Calculated properties

La2NiGaO6 (C2/m), spins alternating (001) planes by HSE (remark: doubtful: it includes the strain energy of another functional's geometry) → energy relative to the ferromagnetic start -5.44 meV per Ni atom